## orthorhombic ordered PtGe0.5Si0.5 (space group No. 26), +1.5% uniaxial strain along [010], other dimensions held
GGA-PBEsol results
density of states within about 0.4 eV of the Fermi level: 0.270 states/eV per atom
energy relative to the unstrained cell: 2.677 meV/atom
uniaxial stress, positive in tension: 3.586 GPa

## Fe2Pt3 (space group R-3m), no spin
rev-vdW-DF2 results
density of states within about 0.4 eV of the Fermi level: 1.608 states/eV per atom
energy relative to the ferromagnetic start: 346.1 meV per Fe atom